Computed values

MoMn2As2 (Cm); r2SCAN+rVV10; largest atomic moment 3.91 μB; magnetisation 0.49 T; size of the spin polarisation at Fermi level 22 %; lead of parallel spins over the best other order -45.3 meV per magnetic atom
MnPtGa (F-43m); r²SCAN; largest atomic moment 3.99 μB; magnetisation 0.00 T; size of the spin polarisation at Fermi level 0.00 %; lead of parallel spins over the best other order -134 meV per magnetic atom; vs experiment: saturation moment per atom 1.06 μB (C1_b half-Heusler)
MnTi2Se6 (P-31m); r2SCAN+rVV10 (remark: the magnetic order is undecided); largest atomic moment 3.17 μB; magnetisation 0.18 T; size of the spin polarisation at Fermi level 36 %; lead of parallel spins over the best other order 1 meV per magnetic atom
MnSnVO6 (Pbcn); r2SCAN+U+rVV10 (remark: the magnetic order is undecided); largest atomic moment 3.95 μB; magnetisation 0.49 T; size of the spin polarisation at Fermi level 100 %; lead of parallel spins over the best other order 1 meV per magnetic atom
CrAgAl2 (P4/mmm); r²SCAN; largest atomic moment 3.17 μB; magnetisation 0.00 T; size of the spin polarisation at Fermi level 0.00 %; lead of parallel spins over the best other order -36 meV per magnetic atom
ScTiSi (P4/nmm); r²SCAN (remark: the magnetic order is undecided); largest atomic moment 0.60 μB; magnetisation 0.11 T; size of the spin polarisation at Fermi level 39 %; lead of parallel spins over the best other order 0.8 meV per magnetic atom
Ba2MoN2 (P21212); r²SCAN (remark: the magnetic order is undecided); largest atomic moment 0.04 μB; magnetisation 0.01 T; size of the spin polarisation at Fermi level 1 %
CrSn3P4 (P2/c); r2SCAN+rVV10; largest atomic moment 2.60 μB; magnetisation 0.00 T; size of the spin polarisation at Fermi level 0.00 %; lead of parallel spins over the best other order -32 meV per magnetic atom